First-principles data

Compound, System, Functional, Remark, Molecular adsorption energy (negative if bound) [eV]
amorphous Si3N4 with 4.3 NH2 and 4.3 NH per nm², "tricarbonyl(trimethylenemethane)ruthenium adsorbed on a full inhibitor layer of hexafluoroacetylacetone (enol) (bound by Hhfac + NH2* → C5HO2F6* + NH3; 1.7 per nm²), 1.16 nm² cell", rev-vdW-DF2//r²SCAN+rVV10, not checked against measurements; one patch of a glass that a learned potential made; the slab has a lower form, -0.44
amorphous Al2O3 with 7.2 OH per 100 Å² of surface, "Mo(CO)6 adsorbed on a full inhibitor layer of pyridine (bound by pyridine → pyridine*; 0.9 per nm²), 1.11 nm² of surface per supercell", HSE06-D3(BJ)//r²SCAN+rVV10, not checked against measurements; one patch of a glass that a learned potential made; the slab has a lower form, -0.99
pristine Ru(0001), "HfI4 adsorbed, 1.01 nm² of surface per supercell", optB88-vdW//r²SCAN+rVV10, not checked against measurements, -4.68
amorphous SiO2 with 4.1 OH per nm², "tetrakis(ethylmethylamido)hafnium adsorbed on a full inhibitor layer of butylphosphonic acid (bound by BuPO3H2 + OH* → PC4H10O3* + H2O; 3.4 per nm²), 1.45 nm² cell", HSE06-D3(BJ)//r²SCAN+rVV10, not checked against measurements; one patch of a glass that a learned potential made; the slab has a lower form, -1.01
bare W(110), "tetrakis(tert-butoxo)hafnium adsorbed on a full inhibitor layer of pyridine (bound by pyridine → C5H4N* + ½ H2; 4.7 per nm²), less one molecule per cell,, 1.48 nm² cell", r²SCAN+rVV10, not checked against measurements, -1.40
bare Mo(110), "tricarbonyl(trimethylenemethane)ruthenium adsorbed on a full inhibitor layer of butanal (bound by butanal → C4H7O* + ½ H2; 5.9 per nm²), less one molecule per cell,, 1.54 nm² cell", optB88-vdW//r²SCAN+rVV10, not checked against measurements, -0.48
pristine Cu(111), "tetraisopropoxohafnium adsorbed on a full inhibitor layer of aniline (bound by aniline → C6H6N* + ½ H2; 5.4 per nm²), less one molecule per cell,, 1.48 nm² of surface per supercell", optB88-vdW//r²SCAN+rVV10, not checked against measurements, -1.20
clean TiN (100) facet, "bis(ethylcyclopentadienyl)ruthenium adsorbed on a full inhibitor layer of hexafluoroacetylacetone (enol) (bound by Hhfac → C5HO2F6* + ½ H2; 2.8 per nm²), 1.78 nm² of surface per supercell", optB88-vdW//r²SCAN+rVV10, not checked against measurements; its electronic state is in doubt, -0.85